Computed values

Crystal, Space group, Case, Theory, Remark, Result
HfTiO4, "P2_1/m, No. 11", "phosphorus dopant on an oxygen site (P_{O}) (next to 1 Ti), 1 in every 32 substituted", revPBE, -, net magnetic moment of the simulation cell (spin only) 1 Bohr magnetons; largest atomic spin magnetic moment 0.174 Bohr magnetons
Zn3SiGe2N6, "C2/m, No. 12", -, r2SCAN, -, cell parameter a 5.049 Å; length of lattice vector b 8.748 Å; unit-cell parameter c 5.282 Å
cubic CsMnF3, Pm-3m, "Al substituting for Mn, 1 in 6", r2SCAN, "doubtful: the moment doesn't fit the electron count, so bands are partly filled on this k-mesh", net magnetic moment of the simulation cell (spin only) 4.281 Bohr magnetons; largest atomic spin magnetic moment 4.588 Bohr magnetons
chalcopyrite CaGeN2, -, "gallium dopant on a germanium site (Ga_{Ge}), 1 in every 8 substituted", PBEsol, -, substitution energy 1.44 eV
wolframite-type MgWO4(001) surface, -, 7.4 Å thin film, HSE06@PBE, -, E_vac − E_CBM 3.48 eV
Fe2PBr, "P4mm, No. 99", -, LDA, -, net magnetization 1.19 μ_B/atom
Ca3Ag3P2Bi, "P3, No. 143", "selenium dopant on a phosphorus site (Se_{P}) (next to 3 Ag and 6 Ca), 1 in every 6 substituted", PET-OMAD-S (machine-learned potential), -, substitution energy -0.59 eV
ScTaO4, "P-1, No. 2", -, r2SCAN, -, computed VBM–CBM gap 3.96 eV